First-principles data

When a sheet of InGaSe2 is calculated with revPBE (remark: doubtful), the ionization potential (IP) is 5.87 eV.
When a sheet of W2MoS5Se (+0.5% uniaxial strain along the shortest lattice vector) is calculated with PBEsol (remark: doubtful), the ionization potential (IP) is 5.83 eV.
When a sheet of SnPt4Se10 (biaxial strain ε_∥ = +1%) is calculated with PBE, the ionization potential (IP) is 5.48 eV.
When a sheet of Sb2SeTe2 (+2% uniaxial strain along the shortest lattice vector) is calculated with PBE, the ionization potential (IP) is 5.06 eV.
We ran PBEsol on a sheet of SnZrS4 and found that its ionization potential (IP) is 6.50 eV.
We ran r2SCAN on a sheet of GaSe and found that its ionization potential (IP) is 6.07 eV.
We ran PBE on a sheet of MoW3Te8 and found that its ionization potential (IP) is 4.72 eV.
When a sheet of Bi3SbTe6 (+2% uniaxial strain along a shortest lattice vector, other dimensions held) is calculated with HSE06@PBE, the ionization potential (IP) is 5.58 eV.
We ran HSE06 on a sheet of V2MoO8 (remark: doubtful) and found that its ionization potential (IP) is 9.40 eV.
When a sheet of As4Se3S3 (+2% uniaxial strain along the shortest lattice vector) is calculated with PBE (remark: doubtful), the ionization potential (IP) is 5.39 eV.
We ran LDA on a sheet of GeSe (ε = +4.8% along the shortest lattice translation, zero transverse strain) and found that its ionization potential (IP) is 5.05 eV.
When a sheet of ZnBi2Te4 is calculated with vdW-DF2, the ionization potential (IP) is 5.51 eV.
When a sheet of SnO is calculated with HSE06, the ionization potential (IP) is 5.89 eV.
When a sheet of ScInSe2Te is calculated with r2SCAN (remark: doubtful), the ionization potential (IP) is 6.04 eV.
When a sheet of InGaS2 is calculated with LDA (remark: doubtful), the ionization potential (IP) is 6.74 eV.
When a sheet of BiSbS3 is calculated with PBEsol (remark: doubtful), the ionization potential (IP) is 6.03 eV.
When a sheet of WRe2S3Se3 (biaxial strain ε_∥ = -2%) is calculated with PBE (remark: doubtful), the ionization potential (IP) is 4.39 eV.
When a sheet of WCrO6 is calculated with PBEsol (remark: doubtful), the ionization potential (IP) is 8.97 eV.
We ran HSE03 on a sheet of In3GaS4 (biaxial strain ε_∥ = -0.5%) (remark: doubtful) and found that its ionization potential (IP) is 6.87 eV.
When a sheet of AlBAs2 is calculated with RPBE+D3, the ionization potential (IP) is 5.03 eV.
We ran PBE on a sheet of BiIn2SbTe6 (+2% uniaxial strain along the shortest lattice vector) (remark: doubtful) and found that its ionization potential (IP) is 5.20 eV.
When a sheet of PbSnCl4 (constrained to the PbSnBr4 lattice) is calculated with SCAN, the ionization potential (IP) is 7.15 eV.
We ran PBE+D3(BJ) on a sheet of Ga2SeS (biaxial strain ε_∥ = +1.5%) (remark: doubtful) and found that its ionization potential (IP) is 5.80 eV.
When a sheet of Sn2CO2 (biaxial strain ε_∥ = +3%) is calculated with r2SCAN, the ionization potential (IP) is 7.19 eV.
We ran revPBE on a sheet of ZrNCl and found that its ionization potential (IP) is 6.38 eV.
We ran r2SCAN+rVV10 on a sheet of ZnPb2O3 and found that its ionization potential (IP) is 4.38 eV.
When a sheet of Bi4Te3Se3 (biaxial strain ε_∥ = +2.25%) is calculated with PBEsol, the ionization potential (IP) is 5.79 eV.
We ran PBE on a sheet of GeSiO3 (constrained to the GeTiO3 lattice) and found that its ionization potential (IP) is 5.61 eV.
When a sheet of In3GaTe4 (biaxial strain ε_∥ = +3%) is calculated with PBEsol+D3, the ionization potential (IP) is 5.31 eV.
We ran LDA on a sheet of TaNbSe2S2I4 and found that its ionization potential (IP) is 5.27 eV.
We ran PBE0@PBE on a sheet of GeBiSbTe4 (remark: doubtful) and found that its ionization potential (IP) is 5.07 eV.
When a sheet of InGaTe2 is calculated with r2SCAN (remark: doubtful), the ionization potential (IP) is 5.64 eV.